DFT (PBEsol) run on rhombohedral W2GaC (space group R3m) finished: average DOS within approximately ±0.2 eV of the Fermi level = 0.614 states/eV per atom, mean carrier speed at the Fermi energy = 4.529 10⁵ m/s, Hill shear modulus = 87.91 GPa, E_Hill = 231.9 GPa, elastic stiffness c11 = 295.1 GPa, elastic stiffness c12 = 108.5 GPa
hybrid DFT (HSE06) run on PdNiIn3 (space group P3m1) finished: average DOS within approximately ±0.2 eV of the Fermi level = 0.250 states/eV per atom
DFT (LDA) run on monoclinic MoGeO2 (space group C2/m), (010)-plane biaxial strain: -3% finished: average DOS within approximately ±0.2 eV of the Fermi level = 0.344 states/eV per atom, mean carrier speed at the Fermi energy = 6.090 10⁵ m/s, strain energy = 24.17 meV per atom, direction-averaged in-plane stress σip (positive for tension) = -12.69 GPa
BEEF-vdW run on monoclinic Na2Cu2TiTe4 (space group C2/m) finished: average DOS within approximately ±0.2 eV of the Fermi level = 0.286 states/eV per atom